Computed values

MACE-MPA-0 (machine-learned potential) run on GeSiO₄ (space group C2, no. 5), -3.6% biaxial strain in the (001) plane, other dimensions held finished: strain energy per atom = 9.345 meV per atom, avg. in-plane stress (+ = tension) = -2.693 GPa
MACE-MPA-0 (machine-learned potential) run on Ge2Si2C (space group R3m), -3% biaxial strain in the (0001) plane finished: strain energy per atom = 10.78 meV per atom, avg. in-plane stress (+ = tension) = -2.985 GPa
GFN1-xTB (tight binding) run on wurtzite SiGe (space group P63mc), +3.6% biaxial strain in the (0001) plane finished: strain energy per atom = 27.73 meV per atom, avg. in-plane stress (+ = tension) = 4.908 GPa